First-principles data

According to HSE06-D3(BJ)//r2SCAN+rVV10, the reaction Si-H* + AlMe3 → Si-AlMe2* + CH4 (ligand exchange on a hydrogen-ended surface) on Si(100)-(2×1), with one H on each dimer atom (1.18 nm² cell) (remark: not checked against measurements) has an activation barrier (from the adsorbed state) of 0.93 eV, a transition-state energy (relative to the separated reactants) of 0.33 eV, a reverse barrier (from the adsorbed products) of 1.41 eV and an overall barrier (largest rise from any state to a later one, desorption included) of 0.93 eV.
According to RPBE//r2SCAN+rVV10, the reaction O-H* + SiMe3(NMe2) → O-SiMe3* + HNMe2 (first ligand exchange) on dried amorphous SiO2, with strained, exposed Si and 1.4 free OH per nm² (1.45 nm² cell) (remark: r2SCAN+rVV10 missed its lab check on barriers; a more strongly bound state lies off this path; one patch of a glass that a learned potential made) has an activation barrier (from the adsorbed state) of 0.55 eV and an overall barrier (largest rise from any state to a later one, desorption included) of 0.76 eV.
According to rev-vdW-DF2//r2SCAN+rVV10, the reaction Si2Cl6(g) + H* → SiCl3* + SiHCl3(g) (exchange with a surface group; the two bonds swap partners) at a surface Ge atom next to Si on hydrogen-terminated Si(001)-2×1 surface (2.36 nm² surface cell) (remark: not checked against measurements; a lower path may exist) has an activation barrier (from the adsorbed state) of 2.10 eV, a transition-state energy (relative to the separated reactants) of 1.61 eV, a reverse barrier (from the adsorbed products) of 2.58 eV and an overall barrier (largest rise from any state to a later one, desorption included) of 2.10 eV.
At the optB88-vdW//r2SCAN+rVV10 level, the reaction C3H9OSi* + H2O → C3H10OSi + OH* at a full inhibitor layer of (diethylamino)trimethylsilane (bound by SiMe3(NEt2) + H* → SiC3H9* + C4H11N; 2.5 per nm²) on amorphous HfO2 with 6.7 OH/nm² (1.19 nm² surface unit cell) (remark: r2SCAN+rVV10 missed its lab check on layers' densities and losses; one patch of a glass that a learned potential made) shows an activation barrier (from the adsorbed state) of 0.86 eV, a transition-state energy (relative to the separated reactants) of 0.05 eV, a reaction energy (from the separated reactants to the adsorbed products) of -0.01 eV, a reaction energy (from the separated reactants to the separated products) of 0.55 eV and a desorption energy of the gaseous product of 0.56 eV.
According to rev-vdW-DF2//r2SCAN+rVV10, the reaction Ta(NMe2)5 → TaC8H23N4* + C2H6N* + H* (in which further bonds part too; Ta(NMe2)5 = pentakis(dimethylamido)tantalum) on bare Mo(110) slab (1.12 nm² surface unit cell) (remark: r2SCAN+rVV10 missed its lab check on barriers; a lower path may exist; other bonds change too; the adsorbed molecule has a nearly broken bond) has an activation barrier (from the adsorbed state) of 0.27 eV.
According to r2SCAN+rVV10, the etch step CH3F(g) → CH3 (on 1 O) + F (on 1 Al) (CH3F breaking its C-F bond) on clean α-Al2O3(0001) (surface unit cell of 1.37 nm²) (remark: not checked against measurements) has an activation barrier (from the adsorbed state) of 1.19 eV, a transition-state energy (relative to the separated reactants) of 0.12 eV and a reverse barrier of 2.05 eV.
According to ωB97M-V//r2SCAN+rVV10 with a CCSD(T) cluster correction, the reaction Si2H5* → SiH* + SiH4(g) (elimination from an adsorbed fragment; the group's SiH3 leaves with one of its own H atoms) at the two atoms of one dimer (Ge-Si2H5 and Ge-H) on otherwise H-covered Ge(001)-2×1 (2.56 nm² cell) (remark: not checked against measurements) has an activation barrier (from the start of the path) of 1.88 eV, a reverse barrier (from the adsorbed products) of 0.13 eV and an overall barrier (largest rise from any state to a later one, desorption included) of 2.07 eV.
At the optB88-vdW//r2SCAN+rVV10 level, the reaction N-H* + Ti(NMe2)4 → N-Ti(NMe2)3* + HNMe2 (Ti(NMe2)4 = tetrakis(dimethylamido)titanium) on amorphous Si3N4 with 4.3 NH2 and 4.3 NH per 100 Å² of surface (1.16 nm² surface unit cell) (remark: r2SCAN+rVV10 missed its lab check on barriers; its edge-sharing tetrahedra may be unusually reactive; one patch of a glass that a learned potential made; the slab has a lower form) shows an activation barrier (from the adsorbed state) of 0.54 eV and a transition-state energy (relative to the separated reactants) of -0.59 eV.
At the rev-vdW-DF2//r2SCAN+rVV10 level, the reaction [C4H9N]H* + Ru(EtCp)2 → [C4H9N]Ru(EtCp)* + EtCpH (Ru(EtCp)2 = bis(ethylcyclopentadienyl)ruthenium) at a full inhibitor layer of butylamine (bound by BuNH2 → C4H10N* + ½ H2; 5.6 per nm²) on clean (100)-oriented TiN surface (1.78 nm² surface unit cell) (remark: not checked against measurements; a structure isn't fully relaxed; from a constrained structure, not a true saddle; its electronic state is in doubt) shows an activation barrier (from the adsorbed state) of 7.58 eV.